First-principles data

At the ωB97X-D3(BJ) level, the reactant complex of the gas-phase reaction MoH2Cp2 + C6H5OH → MoH(OC6H5)Cp2 + H2 (singlet; second reactant: a molecular model of a phenolic hydroxyl; surface modeled: an oxidised carbon mask, or a resist) shows an entropy minus the summed entropies of the isolated reactants, all at 1 bar and 298 K of -158.1 J/(mol K) and a net Hirshfeld charge on the first reactant moiety of 0.09 e.
According to ωB97X-D3(BJ), the reactant complex of the gas-phase reaction Ru(chd)(CO)2 + Si(NH2)4 → RuH(NHSi(NH2)3)(chd)(CO)2 (singlet; second reactant: a molecular model of an amino group; surface modeled: silicon nitride; chd: 1,3-cyclohexadiene) has an entropy minus the summed entropies of the isolated reactants, all at 1 bar and 298 K of -183.9 J/(mol K) and a net Hirshfeld charge on the first reactant moiety of -0.16 e.
At the ωB97X-D3(BJ) level, the gas-phase pre-insertion complex of HfCl₄ and SiF₂ leading to Hf(SiClF₂)Cl₃ (singlet state) shows an entropy minus the summed entropies of the isolated reactants, all at 1 bar and 298 K of -145.5 J/(mol K), a hafnium–fluorine interatomic distance for the additional bond joining the reactants of 2.22 Å, a Mayer bond order for the additional inter-reactant Hf-F bond of 0.32 and a net Hirshfeld charge on the first reactant moiety of 0.01 e.
At the ωB97X-D3(BJ) level, an intermediate of the gas-phase ligand exchange Co(tmeda)Cl2 + AlH3 → CoH(tmeda)Cl + AlH2Cl (quartet, with both the old and the new bonds; tmeda: tetramethylethylenediamine) shows an entropy minus the summed entropies of the isolated reactants, all at 1 bar and 298 K of -153.5 J/(mol K), a cobalt–aluminum interatomic distance for the additional bond joining the reactants of 2.79 Å, a Mayer bond order for the additional inter-reactant Co-Al bond of 0.22, a net Hirshfeld charge on the first reactant moiety of 0.18 e and a net spin population on the first reactant fragment of 2.93.
At the ωB97X-D3(BJ) level, the product complex of the gas-phase reaction Si(CH3)3(NHSi(CH3)3) + Si(NH2)(OSiH3)3 → Si(CH3)3(NHSi(OSiH3)3) + Si(CH3)3(NH2) (singlet; second reactant: a molecular model of an amino group on oxide; surface modeled: silicon oxynitride) shows an entropy minus the summed entropies of the isolated reactants, all at 1 bar and 298 K of -193.6 J/(mol K) and a net Hirshfeld charge on the first reactant moiety of 0.13 e.
At the ωB97X-D3(BJ) level, an intermediate of the gas-phase ligand exchange Al(CH3CH(CH3)O)(CH3)2 + AlH3 → AlH(CH3)2 + AlH2(CH3CH(CH3)O) (total spin 0, having both the existing and the new bonds) shows an entropy minus the summed entropies of the isolated reactants, all at 1 bar and 298 K of -173.7 J/(mol K), a length of the additional Al–Al bond between the two reactants of 2.68 Å, a Mayer bond order of the additional Al–Al bond between the two reactants of 0.19 and a net Hirshfeld charge on the first reactant moiety of 0.08 e.
According to ωB97X-D3(BJ), the gas-phase association complex of HfI₄ and cyclo-(NHSiH₂NHSiH₂) preceding formation of Hf(NHSiH₂NHSiH₂I)I₃ (singlet; second reactant: a molecular model of a silazane ring of two Si; surface modeled: silicon nitride) (remark: a structure keeps a stray imaginary mode) has an entropy minus the summed entropies of the isolated reactants, all at 1 bar and 298 K of -168.7 J/(mol K).
According to ωB97X-D3(BJ), the reactant complex of the gas-phase oxidative addition Mo(CH2CHCH2)Cp(CO) + HCl → MoH(CH2CHCH2)CpCl(CO) (singlet state) has an entropy minus the summed entropies of the isolated reactants, all at 1 bar and 298 K of -139.9 J/(mol K) and a net Hirshfeld charge on the first reactant moiety of -0.20 e.